We ran PET-MAD-S 1.6 (machine-learned potential) on cubic MgLaAgIn in F-43m and found that its lowest q = 0 optical phonon frequency ν_opt (minus sign if imaginary) is 67.01 cm-1.

We ran DFT (r2SCAN) on iodine-site tellurium in monoclinic Cd2P3I in C2/c (on 1 of 6 sublattice sites) and found that its unit-cell parameter a is 8.319 Å, its cell length b is 9.392 Å, its lattice parameter c is 7.513 Å, its ⟨d⟩ from the doped site to its 4 NNs is 2.997 Å and its relative change in mean atomic volume is -0.856 %.